Computed values

Compound  Symmetry  Method  Result
SrSbO2I  Cmcm  DFT (r2SCAN)  mean Bader effective charge Q_B of Sr 1.62 e; mean Bader effective charge Q_B of Sb 1.86 e; mean Bader effective charge Q_B of O -1.36 e; mean Bader effective charge Q_B of I -0.76 e
triclinic C12H32S2Si4  P-1  r2SCAN+rVV10  VBM-referenced center of mass of the occupied S 3p partial DOS -2.71 eV